Simulation summary

Task: estimate the r2SCAN meta-GGA result for KTiSn2O6 (Amm2).
Answer: density of states within about 0.4 eV of the Fermi energy 0.174 states/eV per atom